Computed values

Compound & Space group & System & measured & Theory & Computed energy gap [eV] \\
\hline
tetragonal Al$_5$As$_4$Bi & No. 82 & - & - & PBEsol0 & 2.54 \\
tetragonal TiAu$_4$ & No. 87 & (101) facet, 16.9 Å slab & - & LDA (VWN) & 0.00 \\
tetragonal AuAg$_5$ & No. 123 & (110) facet, 4.1 Å slab & - & HISS & 0.00 \\
LaFe & R-3m & (11-20) surface, 5.9 Å film & - & HSE06 & 0.00 \\
bcc sodium & - & (111) facet, 19.3 Å slab & bulk Na (bcc, Im-3m): band gap = 0 eV (a metal, no gap) & HSE06 & 0.00 \\
orthorhombic AgSn$_5$ & No. 65 & (010) facet, 14.7 Å slab & - & r2SCAN & 0.00 \\
ceria (CeO$_2$) & - & - & band gap = 3.2 eV (cubic) & HSE06 & 3.62 \\
Heusler ScPd$_2$In & No. 225 & (110) facet, 4.6 Å slab & - & r²SCAN+SOC & 0.00 \\